Calculated properties

* regular Al-O bond near the a-Al2O3/a-In3GaZn2O8 interface, 2.8 Å into the amorphous Al2O3 from interface 2, total charge 0, reaction: Al-O + H2 → Al-H + H-O: r²SCAN+rVV10 (remark: one path at one site in one model; the products have a lower arrangement; not checked against measurements) energy of the final state with respect to the neutral site plus free H2 1.83 eV